First-principles data

Task: estimate the RPBE ΔSCF on r2SCAN+rVV10 geometries result for a surface Co atom (bonded to 9 Co, and to Cl and Sn of the adsorbate; 0.1 Å above the adsorbate-free surface's top heavy atom) beside reacted SnCl4 (split into Sn (on Co) and 4 × Cl (on Co)) on bare Co(0001) (coverage 1.19 per nm²) (remark: its lab check passed, but had no case like this; its calibration, in a metal, may not carry over; other products may be lower; about the mean of a spin-split line).
Answer: core-level Co 2p3/2 binding energy (from the Fermi level, calibrated to one measured line) 778.09 eV

Task: estimate the r²SCAN result for Mg(Si)-Mg(Si) in 4H-SiC (on the hexagonal site of Si and the quasi-cubic site of Si, net spin 3 μB at charge -1 and 2 μB at charge -2, in a metastable form at charge -2) (remark: the spin is unsure; the pair isn't bound at some charges).
Answer: mass-weighted displacement ΔQ between the charge states (-1/-2) 0.71 amu^½ Å and largest displacement of an atom between the charge states (-1/-2) 0.07 Å

Q: What does HSE06 on r2SCAN geometries give for a Ga atom (bonded to 4 O; 3.57 Å from the defect) at an O vacancy (charge +2; the missing O was bonded to 1 In and 2 Ga; nearest metals Ga at 2.1 Å, Ga at 2.3 Å, In at 3.2 Å, In at 3.4 Å and Ga at 3.5 Å) in amorphous In-Ga-Zn oxide (In:Ga:Zn = 1:2:1) (remark: such values missed their lab check; a learned potential made the glass; the structure isn't a minimum in HSE06; includes a lasting rearrangement of the glass)?
A: The quadrupole coupling C_Q of ⁷¹Ga is -9.8 MHz.

Task: estimate the r²SCAN result for TiB2 (P6/mmm) (AlB2-type structure).
Answer: Bader charge of Ti (on the site beside 12 B) 1.51 e and Bader charge of B (on the site beside 3 B) -0.75 e